First-principles data

* self-trapped holes (a peroxide at charge +2) in amorphous In2O3, on atoms within a few Å of an O site at the top of the valence band, originally bonded to In at 2.06 Å, In at 2.15 Å, In at 2.17 Å: HSE06 hybrid DFT (remark: a learned potential made the glass; not checked against measurements, and a related check on crystals missed; one site in one model) (0/+2) thermodynamic transition level below the conduction band edge 0.91 eV, (0/+2) thermodynamic transition level above the valence band edge 1.02 eV
* substitutional chlorine impurity (Cl_O) in an amorphous oxide of In and Zn in the atomic ratio 2:1, at an O site originally bonded to Zn at 1.87 Å, In at 2.04 Å, Zn at 2.05 Å: r2SCAN meta-GGA (remark: a learned potential made the glass; not checked against measurements; one site in one model; in a larger cell the conduction band may take its electrons) (-1/+1) thermodynamic transition level below the conduction band edge -0.90 eV
* low-density amorphous InGaZnO4 (5.53 g/cm³) with one O atom replaced by Cl, O site, d(O–In) = 2.14, 2.18, 2.25, 2.26 Å in the pristine structure: HSE06 (relaxed in HSE06) (remark: a learned potential made the glass; not checked against measurements; one site in one model; the ion has left its site, so it's more like an interstitial near a neutral vacancy) (-1/+1) thermodynamic transition level below the conduction band edge -0.35 eV
* N on O's site in amorphous In-Zn oxide (In:Zn = 1:3), at an O site originally bonded to Zn at 1.97 Å, Zn at 1.99 Å, Zn at 2.06 Å, In at 2.22 Å: r2SCAN meta-GGA (remark: a learned potential made the glass; not checked against measurements, and a related check on crystals missed; a single hole may be bound too weakly; one site in one model) (0/+1) thermodynamic transition level below the conduction band edge 0.68 eV, (-1/0) thermodynamic transition level below the conduction band edge 0.43 eV, (0/+1) thermodynamic transition level above the valence band edge 0.33 eV, (-1/0) thermodynamic transition level above the valence band edge 0.58 eV
* substitutional chlorine impurity (Cl_O) in an amorphous oxide of Ga and Zn in the atomic ratio 1:5, on O site, pre-defect bond distances 1.84 Å to Ga and 1.96/2.06/2.15 Å to Zn: HSE06 (relaxed in HSE06) (remark: a learned potential made the glass; not checked against measurements; one site in one model; the ion has left its site, so it's more like an interstitial near a neutral vacancy) (-1/+1) thermodynamic transition level below the conduction band edge 0.08 eV
* substitutional fluorine impurity (F_O) in an amorphous oxide of Ga and Zn in the atomic ratio 1:1, in place of an O atom that had two Ga neighbors at 1.84 and 1.89 Å and one Zn neighbor at 1.91 Å: r2SCAN meta-GGA (remark: a learned potential made the glass; not checked against measurements; one site in one model; includes a lasting rearrangement of the glass) (-1/+1) thermodynamic transition level below the conduction band edge -0.32 eV
* substitutional nitrogen impurity (N_O) in an amorphous oxide of Ga and Zn in the atomic ratio 5:1, O site, originally CN = 3 with r(O–Ga) = 1.84, 1.92, 1.96 Å: HSE06 hybrid DFT (remark: a learned potential made the glass; not checked against measurements, and a related check on crystals missed; the RPA puts such levels lower in energy; one site in one model) (-1/+1) thermodynamic transition level below the conduction band edge 1.60 eV
* Cl on O's site in amorphous In-Ga oxide (In:Ga = 1:2), at an O site originally bonded to Ga at 1.79 Å, Ga at 1.83 Å: HSE06 hybrid DFT (remark: a learned potential made the glass; not checked against measurements; one site in one model) (-1/+1) thermodynamic transition level below the conduction band edge -0.15 eV